Calculated properties

Q: What does a mean-field microkinetic model on optB88-vdW//rev-vdW-DF2 (worse than guessing on published processes) give for thermal ALD of Ti5Si3 on Si/Ti-terminated Ti5Si3(0001) using TiCl4 and then SiH3N(CH3)2 (doses: 10 Pa for 2 s then 100 Pa for 10 s, with 5 s purges) (remark: this model missed its lab check; some by-products' volatility is assumed; no growth of Ti5Si3; that may be false, as this functional puts deposition too far uphill)?
A: The net Si growth per cycle (200 °C) is 0.051 atoms/nm² and the net Ti growth per cycle (200 °C) is 0.00 atoms/nm².